We ran scalar-relativistic PBE0 on an isolated pair of neutral Si and Rh atoms (lowest electronic state found, relative to the separate atoms) (remark: not checked against measurements) and found that its interaction energy (1.1 Å apart) is 57.70 eV, its interaction energy (1.2 Å apart) is 33.88 eV, its interaction energy (1.3 Å apart) is 19.15 eV, its interaction energy (1.4 Å apart) is 9.943 eV, its interaction energy (1.5 Å apart) is 4.156 eV and its interaction energy (1.6 Å apart) is 0.542 eV.

We ran scalar-relativistic PBE0 on a two-atom system of uncharged Mn and Tl in free space (lowest electronic state found, relative to the separate atoms) (remark: not checked against measurements; lacks spin-orbit coupling, which matters here) and found that its interaction energy (1.6 Å apart) is 16.40 eV, its interaction energy (1.8 Å apart) is 7.009 eV, its interaction energy (2 Å apart) is 2.905 eV, its interaction energy (2.2 Å apart) is 0.881 eV, its interaction energy (2.4 Å apart) is -0.112 eV and its interaction energy (2.6 Å apart) is -0.530 eV.

When a two-atom system of uncharged Ni and Re in free space (lowest electronic state found, relative to the separate atoms) is calculated with scalar-relativistic MP2 (remark: not checked against measurements; lacks spin-orbit coupling, which matters here; less sure, as one determinant describes the pair poorly), the interaction energy (1 Å apart) is 140.4 eV, the interaction energy (1.8 Å apart) is 0.473 eV and the interaction energy (2 Å apart) is -0.552 eV.

When an isolated pair of neutral Fe and Kr atoms (lowest electronic state found, relative to the separate atoms) is calculated with scalar-relativistic MP2 (remark: not checked against measurements; less sure, as one determinant describes the pair poorly; far from CCSD(T), as second order isn't enough), the interaction energy (1.5 Å apart) is 13.00 eV.

We ran scalar-relativistic LDA on a two-atom system of uncharged K and Lu in free space (lowest electronic state found, relative to the separate atoms) (remark: not checked against measurements) and found that its interaction energy (0.3 Å apart) is 7790.6 eV, its interaction energy (0.35 Å apart) is 5187.6 eV, its interaction energy (0.4 Å apart) is 3573.7 eV, its interaction energy (0.45 Å apart) is 2499.3 eV, its interaction energy (0.5 Å apart) is 1779.7 eV and its interaction energy (0.6 Å apart) is 967.8 eV.

We ran scalar-relativistic MP2 on an isolated system of two neutral neon atoms (lowest electronic state found, relative to the separate atoms) (remark: the same calculation in r2SCAN missed its lab check on noble gases' repulsion below 80 eV) and found that its interaction energy (0.35 Å apart) is 734.0 eV, its interaction energy (0.4 Å apart) is 515.6 eV, its interaction energy (0.45 Å apart) is 369.4 eV, its interaction energy (0.5 Å apart) is 270.0 eV, its interaction energy (0.6 Å apart) is 153.7 eV and its interaction energy (0.7 Å apart) is 96.09 eV.

We ran scalar-relativistic PBE0 on a two-atom system of uncharged P and In in free space (lowest electronic state found, relative to the separate atoms) (remark: not checked against measurements) and found that its interaction energy (0.6 Å apart) is 794.7 eV, its interaction energy (0.7 Å apart) is 486.8 eV, its interaction energy (0.8 Å apart) is 292.9 eV, its interaction energy (0.9 Å apart) is 178.2 eV, its interaction energy (1 Å apart) is 111.4 eV and its interaction energy (1.1 Å apart) is 71.68 eV.

When a two-atom system of uncharged Ni and Pd in free space (lowest electronic state found, relative to the separate atoms) is calculated with scalar-relativistic MP2 (remark: not checked against measurements), the interaction energy (0.7 Å apart) is 572.4 eV, the interaction energy (0.8 Å apart) is 332.5 eV, the interaction energy (0.9 Å apart) is 201.4 eV, the interaction energy (1 Å apart) is 123.8 eV, the interaction energy (1.1 Å apart) is 77.53 eV and the interaction energy (1.2 Å apart) is 47.34 eV.

We ran scalar-relativistic r2SCAN on a two-atom system of uncharged Sr and Te in free space (lowest electronic state found, relative to the separate atoms) (remark: not checked against measurements) and found that its interaction energy (2.2 Å apart) is 0.279 eV, its interaction energy (2.4 Å apart) is -1.935 eV and its interaction energy (2.6 Å apart) is -2.863 eV.

When a two-atom system of uncharged K and Bi in free space (lowest electronic state found, relative to the separate atoms) is calculated with scalar-relativistic MP2 (remark: not checked against measurements; lacks spin-orbit coupling, which matters here), the interaction energy (1.8 Å apart) is 11.12 eV, the interaction energy (2 Å apart) is 5.686 eV, the interaction energy (2.2 Å apart) is 3.031 eV, the interaction energy (2.4 Å apart) is 1.385 eV, the interaction energy (2.6 Å apart) is 0.359 eV and the interaction energy (2.8 Å apart) is -0.326 eV.

When a two-atom system of uncharged Cr and Fe in free space (lowest electronic state found, relative to the separate atoms) is calculated with scalar-relativistic CCSD(T) (remark: not checked against measurements; less sure, as one determinant describes the pair poorly), the interaction energy (1.1 Å apart) is 29.79 eV, the interaction energy (1.2 Å apart) is 15.78 eV, the interaction energy (1.3 Å apart) is 8.246 eV, the interaction energy (1.4 Å apart) is 4.233 eV, the interaction energy (1.5 Å apart) is 2.678 eV and the interaction energy (1.6 Å apart) is 1.343 eV.

When a two-atom system of uncharged Ar and Bi in free space (lowest electronic state found, relative to the separate atoms) is calculated with scalar-relativistic ωB97M-V (remark: not checked against measurements; lacks spin-orbit coupling, which matters here), the interaction energy (2.8 Å apart) is 0.704 eV, the interaction energy (3 Å apart) is 0.373 eV, the interaction energy (3.25 Å apart) is 0.160 eV, the interaction energy (3.5 Å apart) is 0.062 eV and the interaction energy (3.75 Å apart) is 0.019 eV.

We ran scalar-relativistic PBE0 on a two-atom system of uncharged Pd and Tl in free space (lowest electronic state found, relative to the separate atoms) (remark: not checked against measurements; lacks spin-orbit coupling, which matters here) and found that its interaction energy (1.1 Å apart) is 199.2 eV, its interaction energy (1.2 Å apart) is 130.0 eV, its interaction energy (1.3 Å apart) is 85.57 eV, its interaction energy (1.4 Å apart) is 55.66 eV, its interaction energy (1.5 Å apart) is 35.48 eV and its interaction energy (1.6 Å apart) is 22.08 eV.

We ran scalar-relativistic ωB97M-V on an isolated pair of neutral Kr and Te atoms (lowest electronic state found, relative to the separate atoms) (remark: not checked against measurements) and found that its interaction energy (0.7 Å apart) is 948.9 eV, its interaction energy (0.8 Å apart) is 578.4 eV, its interaction energy (0.9 Å apart) is 362.0 eV, its interaction energy (1 Å apart) is 236.0 eV, its interaction energy (1.1 Å apart) is 159.1 eV and its interaction energy (1.2 Å apart) is 109.3 eV.

When a two-atom system of uncharged Ca and Cs in free space (lowest electronic state found, relative to the separate atoms) is calculated with scalar-relativistic PBE0 (remark: not checked against measurements), the interaction energy (0.25 Å apart) is 11135.7 eV, the interaction energy (0.3 Å apart) is 7191.9 eV, the interaction energy (0.35 Å apart) is 4860.6 eV, the interaction energy (0.4 Å apart) is 3426.1 eV, the interaction energy (0.45 Å apart) is 2499.7 eV and the interaction energy (0.5 Å apart) is 1865.1 eV.

When a two-atom system of uncharged I and Hg in free space (lowest electronic state found, relative to the separate atoms) is calculated with scalar-relativistic ωB97M-V (remark: not checked against measurements), the interaction energy (2.6 Å apart) is -0.588 eV.

We ran scalar-relativistic r2SCAN on an isolated pair of neutral S atoms (lowest electronic state found, relative to the separate atoms) (remark: not checked against measurements) and found that its interaction energy (1 Å apart) is 69.71 eV, its interaction energy (1.1 Å apart) is 42.50 eV, its interaction energy (1.2 Å apart) is 24.10 eV, its interaction energy (1.3 Å apart) is 12.19 eV, its interaction energy (1.4 Å apart) is 4.688 eV and its interaction energy (1.5 Å apart) is 0.112 eV.

When a two-atom system of uncharged Kr and Xe in free space (lowest electronic state found, relative to the separate atoms) is calculated with scalar-relativistic ωB97M-V (remark: the same calculation in r2SCAN missed its lab check on noble gases' repulsion below 80 eV), the interaction energy (1.3 Å apart) is 92.43 eV, the interaction energy (1.4 Å apart) is 66.71 eV, the interaction energy (1.5 Å apart) is 48.98 eV, the interaction energy (1.6 Å apart) is 36.70 eV, the interaction energy (1.8 Å apart) is 21.28 eV and the interaction energy (2 Å apart) is 12.27 eV.

When a two-atom system of uncharged Ge and Pb in free space (lowest electronic state found, relative to the separate atoms) is calculated with scalar-relativistic LDA (remark: not checked against measurements), the interaction energy (0.8 Å apart) is 573.2 eV, the interaction energy (0.9 Å apart) is 350.1 eV and the interaction energy (1 Å apart) is 214.8 eV.

We ran scalar-relativistic ωB97M-V on a two-atom system of uncharged Ba and Pb in free space (lowest electronic state found, relative to the separate atoms) (remark: not checked against measurements; lacks spin-orbit coupling, which matters here) and found that its interaction energy (1.2 Å apart) is 170.5 eV, its interaction energy (1.3 Å apart) is 116.4 eV, its interaction energy (1.4 Å apart) is 80.70 eV, its interaction energy (1.5 Å apart) is 56.43 eV, its interaction energy (1.6 Å apart) is 39.55 eV and its interaction energy (1.8 Å apart) is 19.24 eV.

When a two-atom system of uncharged Te and Hg in free space (lowest electronic state found, relative to the separate atoms) is calculated with scalar-relativistic PBE0 (remark: not checked against measurements), the interaction energy (1.5 Å apart) is 39.21 eV, the interaction energy (1.6 Å apart) is 25.36 eV, the interaction energy (1.8 Å apart) is 10.20 eV, the interaction energy (2 Å apart) is 3.615 eV, the interaction energy (2.2 Å apart) is 0.910 eV and the interaction energy (2.4 Å apart) is -0.021 eV.

We ran scalar-relativistic r2SCAN on an isolated pair of neutral Mo and Cs atoms (lowest electronic state found, relative to the separate atoms) (remark: not checked against measurements) and found that its interaction energy (2.4 Å apart) is 1.164 eV, its interaction energy (2.6 Å apart) is 0.472 eV, its interaction energy (2.8 Å apart) is 0.054 eV and its interaction energy (3 Å apart) is -0.217 eV.

When a two-atom system of uncharged Na and W in free space (lowest electronic state found, relative to the separate atoms) is calculated with scalar-relativistic CCSD(T) (remark: not checked against measurements; lacks spin-orbit coupling, which matters here), the interaction energy (1.5 Å apart) is 12.82 eV.

We ran scalar-relativistic CCSD(T) on a two-atom system of uncharged Ti and Nb in free space (lowest electronic state found, relative to the separate atoms) (remark: not checked against measurements) and found that its interaction energy (1.5 Å apart) is 4.705 eV and its interaction energy (1.6 Å apart) is 1.173 eV.